DFT results

- rhombohedral PbTi(BO3)2 (R-3): r²SCAN shifted to the HSE06 gap absorption threshold for vertical transitions at α = 1 μm⁻¹ 4.17 eV, theoretical energy difference ΔE (absorption onset minus band gap) 0.20 eV, absorption threshold for vertical transitions at α = 10 μm⁻¹ 4.25 eV, optical absorption coefficient for vertical transitions at a wavelength of 589 nm 0.00 per μm, ideal solar cell efficiency for a 0.5 μm thick absorber with direct absorption only 0.0 %
- rhombohedral ordered Rb0.5Na0.5I (R-3m): r²SCAN shifted to the HSE06 gap + SOC absorption threshold for vertical transitions at α = 1 μm⁻¹ 4.44 eV, theoretical energy difference ΔE (absorption onset minus band gap) 0.02 eV, absorption threshold for vertical transitions at α = 10 μm⁻¹ 5.61 eV, optical absorption coefficient for vertical transitions at a wavelength of 589 nm 0.00 per μm, ideal solar cell efficiency for a 0.5 μm thick absorber with direct absorption only 0.0 %
- C28H34CdN6O10 (P-1): r²SCAN+rVV10 shifted to the HSE06 gap absorption threshold for vertical transitions at α = 1 μm⁻¹ 4.47 eV, theoretical energy difference ΔE (absorption onset minus band gap) 0.01 eV, absorption threshold for vertical transitions at α = 10 μm⁻¹ 4.55 eV, optical absorption coefficient for vertical transitions at a wavelength of 589 nm 0.00 per μm, ideal solar cell efficiency for a 0.5 μm thick absorber with direct absorption only 0.0 %
- tetragonal NaBiWO4(SO4) (I-4): r²SCAN shifted to the HSE06 gap + SOC absorption threshold for vertical transitions at α = 1 μm⁻¹ 4.35 eV, theoretical energy difference ΔE (absorption onset minus band gap) 0.12 eV, absorption threshold for vertical transitions at α = 10 μm⁻¹ 4.41 eV, optical absorption coefficient for vertical transitions at a wavelength of 589 nm 0.00 per μm, ideal solar cell efficiency for a 0.5 μm thick absorber with direct absorption only 0.0 %
- triclinic BaSrCeZrO6 (P-1): r²SCAN shifted to the HSE06 gap absorption threshold for vertical transitions at α = 1 μm⁻¹ 4.56 eV, theoretical energy difference ΔE (absorption onset minus band gap) 0.29 eV, absorption threshold for vertical transitions at α = 10 μm⁻¹ 4.64 eV, optical absorption coefficient for vertical transitions at a wavelength of 589 nm 0.00 per μm, ideal solar cell efficiency for a 0.5 μm thick absorber with direct absorption only 0.0 %
- orthorhombic Tl2AgBr2Cl (Cmc21): r²SCAN+rVV10 shifted to the HSE06 gap absorption threshold for vertical transitions at α = 1 μm⁻¹ 3.35 eV, theoretical energy difference ΔE (absorption onset minus band gap) 0.06 eV, absorption threshold for vertical transitions at α = 10 μm⁻¹ 3.68 eV, optical absorption coefficient for vertical transitions at a wavelength of 589 nm 0.00 per μm, ideal solar cell efficiency for a 0.5 μm thick absorber with direct absorption only 2.0 %
- triclinic Pb2Cu7(AsO4)6 (P-1): r²SCAN shifted to the HSE06 gap absorption threshold for vertical transitions at α = 1 μm⁻¹ 3.44 eV, theoretical energy difference ΔE (absorption onset minus band gap) 0.09 eV, absorption threshold for vertical transitions at α = 10 μm⁻¹ 3.69 eV, optical absorption coefficient for vertical transitions at a wavelength of 589 nm 0.00 per μm, ideal solar cell efficiency for a 0.5 μm thick absorber with direct absorption only 1.4 %
- orthorhombic ordered VOBr0.5Cl0.5 (Pmm2): r²SCAN+U+rVV10 shifted to the HSE06 gap absorption threshold for vertical transitions at α = 1 μm⁻¹ 3.18 eV, theoretical energy difference ΔE (absorption onset minus band gap) 0.40 eV, absorption threshold for vertical transitions at α = 10 μm⁻¹ 3.29 eV, optical absorption coefficient for vertical transitions at a wavelength of 589 nm 0.00 per μm, ideal solar cell efficiency for a 0.5 μm thick absorber with direct absorption only 2.8 %
- orthorhombic cesium gold chloride Cs3AuCl2 (Immm): r²SCAN+rVV10 shifted to the HSE06 gap absorption threshold for vertical transitions at α = 1 μm⁻¹ 3.73 eV, theoretical energy difference ΔE (absorption onset minus band gap) 0.00 eV, absorption threshold for vertical transitions at α = 10 μm⁻¹ 4.06 eV, optical absorption coefficient for vertical transitions at a wavelength of 589 nm 0.00 per μm, ideal solar cell efficiency for a 0.5 μm thick absorber with direct absorption only 0.5 %
- CsSr2PuO5 (Immm): r²SCAN shifted to the HSE06 gap absorption threshold for vertical transitions at α = 1 μm⁻¹ 3.33 eV, theoretical energy difference ΔE (absorption onset minus band gap) 0.44 eV, absorption threshold for vertical transitions at α = 10 μm⁻¹ 5.30 eV, optical absorption coefficient for vertical transitions at a wavelength of 589 nm 0.00 per μm, ideal solar cell efficiency for a 0.5 μm thick absorber with direct absorption only 1.3 %
- monoclinic C6H5N3 (P21/m): r²SCAN+rVV10 shifted to the HSE06 gap absorption threshold for vertical transitions at α = 1 μm⁻¹ 4.13 eV, theoretical energy difference ΔE (absorption onset minus band gap) 0.22 eV, absorption threshold for vertical transitions at α = 10 μm⁻¹ 4.21 eV, optical absorption coefficient for vertical transitions at a wavelength of 589 nm 0.00 per μm, ideal solar cell efficiency for a 0.5 μm thick absorber with direct absorption only 0.0 %
- orthorhombic C2H4AlCl4Cu (Pna21): r²SCAN+rVV10 shifted to the HSE06 gap absorption threshold for vertical transitions at α = 1 μm⁻¹ 5.44 eV, theoretical energy difference ΔE (absorption onset minus band gap) 0.06 eV, absorption threshold for vertical transitions at α = 10 μm⁻¹ 5.58 eV, optical absorption coefficient for vertical transitions at a wavelength of 589 nm 0.00 per μm, ideal solar cell efficiency for a 0.5 μm thick absorber with direct absorption only 0.0 %
- C20H15N2OP (P-1): r²SCAN+rVV10 shifted to the HSE06 gap absorption threshold for vertical transitions at α = 1 μm⁻¹ 3.85 eV, theoretical energy difference ΔE (absorption onset minus band gap) 0.04 eV, absorption threshold for vertical transitions at α = 10 μm⁻¹ 4.24 eV, optical absorption coefficient for vertical transitions at a wavelength of 589 nm 0.00 per μm, ideal solar cell efficiency for a 0.5 μm thick absorber with direct absorption only 0.1 %
- orthorhombic barium magnesium cadmium fluoride BaMgCdF6 (Imma): r²SCAN shifted to the HSE06 gap absorption threshold for vertical transitions at α = 1 μm⁻¹ 6.89 eV, theoretical energy difference ΔE (absorption onset minus band gap) 0.24 eV, absorption threshold for vertical transitions at α = 10 μm⁻¹ 7.71 eV, optical absorption coefficient for vertical transitions at a wavelength of 589 nm 0.00 per μm, ideal solar cell efficiency for a 0.5 μm thick absorber with direct absorption only 0.0 %
- monoclinic Er2Te4O11 (C2/c): r²SCAN shifted to the HSE06 gap (remark: 4f levels left out) absorption threshold for vertical transitions at α = 1 μm⁻¹ 4.72 eV, theoretical energy difference ΔE (absorption onset minus band gap) 0.10 eV, absorption threshold for vertical transitions at α = 10 μm⁻¹ 4.84 eV, optical absorption coefficient for vertical transitions at a wavelength of 589 nm 0.00 per μm, ideal solar cell efficiency for a 0.5 μm thick absorber with direct absorption only 0.0 %
- triclinic Cr(NH3)2HP2O7·3H2O (P-1): r²SCAN+U+rVV10 shifted to the HSE06 gap absorption threshold for vertical transitions at α = 1 μm⁻¹ 5.99 eV, theoretical energy difference ΔE (absorption onset minus band gap) 0.14 eV, absorption threshold for vertical transitions at α = 10 μm⁻¹ 7.00 eV, optical absorption coefficient for vertical transitions at a wavelength of 589 nm 0.00 per μm, ideal solar cell efficiency for a 0.5 μm thick absorber with direct absorption only 0.0 %
- tetragonal radium europium chloride RaEuCl4 (P4/mmm): r²SCAN+rVV10 shifted to the HSE06 gap absorption threshold for vertical transitions at α = 1 μm⁻¹ 3.84 eV, theoretical energy difference ΔE (absorption onset minus band gap) 0.38 eV, absorption threshold for vertical transitions at α = 10 μm⁻¹ 4.76 eV, optical absorption coefficient for vertical transitions at a wavelength of 589 nm 0.00 per μm, ideal solar cell efficiency for a 0.5 μm thick absorber with direct absorption only 0.4 %
- monoclinic RbCN3O6 (P21/c): r²SCAN shifted to the HSE06 gap absorption threshold for vertical transitions at α = 1 μm⁻¹ 3.65 eV, theoretical energy difference ΔE (absorption onset minus band gap) 0.01 eV, absorption threshold for vertical transitions at α = 10 μm⁻¹ 3.65 eV, optical absorption coefficient for vertical transitions at a wavelength of 589 nm 0.00 per μm, ideal solar cell efficiency for a 0.5 μm thick absorber with direct absorption only 0.7 %
- monoclinic C4H10Cu2I2N2 (C2/c): r²SCAN+rVV10 shifted to the HSE06 gap absorption threshold for vertical transitions at α = 1 μm⁻¹ 4.26 eV, theoretical energy difference ΔE (absorption onset minus band gap) 0.46 eV, absorption threshold for vertical transitions at α = 10 μm⁻¹ 4.78 eV, optical absorption coefficient for vertical transitions at a wavelength of 589 nm 0.00 per μm, ideal solar cell efficiency for a 0.5 μm thick absorber with direct absorption only 0.0 %
- triclinic C32H32CuN2O10 (P-1): r²SCAN+rVV10 shifted to the HSE06 gap absorption threshold for vertical transitions at α = 1 μm⁻¹ 3.82 eV, theoretical energy difference ΔE (absorption onset minus band gap) 0.82 eV, absorption threshold for vertical transitions at α = 10 μm⁻¹ 4.04 eV, optical absorption coefficient for vertical transitions at a wavelength of 589 nm 0.00 per μm, ideal solar cell efficiency for a 0.5 μm thick absorber with direct absorption only 0.5 %
- monoclinic cesium potassium manganese iodide CsKMnI4 (P21/m): r²SCAN+U+rVV10 shifted to the HSE06 gap absorption threshold for vertical transitions at α = 1 μm⁻¹ 4.53 eV, theoretical energy difference ΔE (absorption onset minus band gap) 0.06 eV, absorption threshold for vertical transitions at α = 10 μm⁻¹ 4.97 eV, optical absorption coefficient for vertical transitions at a wavelength of 589 nm 0.00 per μm, ideal solar cell efficiency for a 0.5 μm thick absorber with direct absorption only 0.0 %
- Ta3NbV4O20 (Pm): r²SCAN shifted to the HSE06 gap absorption threshold for vertical transitions at α = 1 μm⁻¹ 3.90 eV, theoretical energy difference ΔE (absorption onset minus band gap) 0.43 eV, absorption threshold for vertical transitions at α = 10 μm⁻¹ 4.20 eV, optical absorption coefficient for vertical transitions at a wavelength of 589 nm 0.00 per μm, ideal solar cell efficiency for a 0.5 μm thick absorber with direct absorption only 0.4 %
- Ba2YScS5 (Cmc21): r²SCAN+rVV10 shifted to the HSE06 gap absorption threshold for vertical transitions at α = 1 μm⁻¹ 3.36 eV, theoretical energy difference ΔE (absorption onset minus band gap) 0.63 eV, absorption threshold for vertical transitions at α = 10 μm⁻¹ 3.65 eV, optical absorption coefficient for vertical transitions at a wavelength of 589 nm 0.00 per μm, ideal solar cell efficiency for a 0.5 μm thick absorber with direct absorption only 2.2 %
- triclinic C5H8N12O5 (P-1): r²SCAN+rVV10 shifted to the HSE06 gap absorption threshold for vertical transitions at α = 1 μm⁻¹ 3.97 eV, theoretical energy difference ΔE (absorption onset minus band gap) 0.05 eV, absorption threshold for vertical transitions at α = 10 μm⁻¹ 3.98 eV, optical absorption coefficient for vertical transitions at a wavelength of 589 nm 0.00 per μm, ideal solar cell efficiency for a 0.5 μm thick absorber with direct absorption only 0.0 %